Calculated properties

Crystal	System	Functional	Remark	Result
a free-standing (010) film of 8 cation layers cut from monoclinic (P21/c) ZrO2	bare	one-shot HSE06 on r2SCAN+rVV10 orbitals and geometries	this method missed its lab check; the k-mesh can miss a band edge	mean bulk-based ionization potential (IP) of the top and bottom surfaces 8.81 eV
slab model of the orthorhombic Pca21 HfO₂ (001) surface (free-standing, 6 cation layers)	polar axis ∥ c, adsorbate-free, P+ and P− faces refer to the as-cut slab	HSE06 on r2SCAN+rVV10 geometries	not checked against measurements; the film left that phase as it relaxed, and what it became depends on the search; the k-mesh can miss a band edge	ionisation energy E_I on the P+ side 8.14 eV; IP (P⁻ surface) 8.14 eV; electron affinity (EA) on the face with positive polarisation charge 2.83 eV; E_ea (negatively polarised face) 2.84 eV; theoretical band gap (counting any surface states) 5.3 eV